DFT results

r2SCAN with independent particles and HSE06's gap run on KAlTe2 (I4/mcm), gap: HSE06, wavelength: 589, thickness: 500 finished: polarization-dependent absorption edge shift = 0.17 eV, linear absorption coefficient at a wavelength of 589 nm = 0.00 per μm, theoretical maximum solar cell efficiency for a film 500 nm thick = 2.1 %, high-frequency dielectric constant ε∞ in the independent-particle approximation = 5.43
r2SCAN+rVV10 with independent particles and HSE06's gap run on CdGaPS (R3m) finished: polarization-dependent absorption edge shift = 0.30 eV, high-frequency dielectric constant ε∞ in the independent-particle approximation = 7.12, linear absorption coefficient at a wavelength of 589 nm = 0.00 per μm
r2SCAN+U with independent particles and r2SCAN+U's gap run on NaCaMnO4 (Cmcm) finished: polarization-dependent absorption edge shift = 0.03 eV, high-frequency dielectric constant ε∞ in the independent-particle approximation = 4.14, linear absorption coefficient at a wavelength of 589 nm = 0.00 per μm, theoretical maximum solar cell efficiency for a film 50 nm thick = 6.9 %
r2SCAN with independent particles and HSE06's gap run on Li2ZrN2 (P-3m1), gap: HSE06, wavelength: 589, thickness: 500 finished: polarization-dependent absorption edge shift = 0.08 eV, linear absorption coefficient at a wavelength of 589 nm = 0.00 per μm, theoretical maximum solar cell efficiency for a film 500 nm thick = 0.8 %, high-frequency dielectric constant ε∞ in the independent-particle approximation = 6.40, Abbe value = 12.5
r2SCAN with independent particles and HSE06's gap run on Sr3Al2O6 (I4/mmm), gap: HSE06, wavelength: 589, thickness: 500 finished: polarization-dependent absorption edge shift = 0.69 eV, linear absorption coefficient at a wavelength of 589 nm = 0.00 per μm, theoretical maximum solar cell efficiency for a film 500 nm thick = 0.0 %, high-frequency dielectric constant ε∞ in the independent-particle approximation = 3.24, Abbe value = 47.2
r2SCAN with independent particles and r2SCANh's gap run on Cs2Ti5O11 (C2/m), gap: own, wavelength: 589, thickness: 500 finished: polarization-dependent absorption edge shift = 0.36 eV, linear absorption coefficient at a wavelength of 589 nm = 0.00 per μm, theoretical maximum solar cell efficiency for a film 500 nm thick = 0.0 %, high-frequency dielectric constant ε∞ in the independent-particle approximation = 3.97, Abbe value = 24.5
r2SCAN with independent particles and r2SCANh's gap run on Cu2HgSiTeS3 (Cm), gap: own, wavelength: 589, thickness: 500 finished: polarization-dependent absorption edge shift = 0.19 eV, linear absorption coefficient at a wavelength of 589 nm = 7.71 per μm, theoretical maximum solar cell efficiency for a film 500 nm thick = 28.9 %, high-frequency dielectric constant ε∞ in the independent-particle approximation = 8.43
r2SCAN with independent particles and HSE06's gap run on ordered Sb2Te1.5S1.5 (Pmc21) finished: polarization-dependent absorption edge shift = 0.11 eV, high-frequency dielectric constant ε∞ in the independent-particle approximation = 16.68, theoretical maximum solar cell efficiency for a film 500 nm thick = 25.7 %, linear absorption coefficient at a wavelength of 589 nm = 33.35 per μm
r2SCAN+U with independent particles and r2SCAN+U's gap run on SrCaMnO4 (I4mm) finished: polarization-dependent absorption edge shift = 0.63 eV, high-frequency dielectric constant ε∞ in the independent-particle approximation = 5.66, linear absorption coefficient at a wavelength of 589 nm = 5.00 per μm, theoretical maximum solar cell efficiency for a film 50 nm thick = 11.0 %
r2SCAN with independent particles and HSE06's gap run on ZnBeTe2 (I-42d) finished: polarization-dependent absorption edge shift = 0.06 eV, high-frequency dielectric constant ε∞ in the independent-particle approximation = 7.25, theoretical maximum solar cell efficiency for a film 500 nm thick = 1.0 %, linear absorption coefficient at a wavelength of 589 nm = 0.00 per μm
r2SCAN+U with independent particles and r2SCAN+U's gap run on inverse spinel NiFe2O4 (Imma) finished: polarization-dependent absorption edge shift = 0.07 eV, high-frequency dielectric constant ε∞ in the independent-particle approximation = 5.61, linear absorption coefficient at a wavelength of 589 nm = 0.00 per μm, theoretical maximum solar cell efficiency for a film 50 nm thick = 5.1 %; vs observed: NiFe2O4 (spinel, Fd-3m): electronic permittivity = 7 (at 5000 nm, real part at about 5 um, above lattice modes, infrared optical constants)
r2SCAN+rVV10 with independent particles and HSE06's gap run on ordered Mg0.5Zn0.5Te (P-4m2) finished: polarization-dependent absorption edge shift = 0.04 eV, high-frequency dielectric constant ε∞ in the independent-particle approximation = 6.18, theoretical maximum solar cell efficiency for a film 500 nm thick = 10.4 %, linear absorption coefficient at a wavelength of 589 nm = 0.00 per μm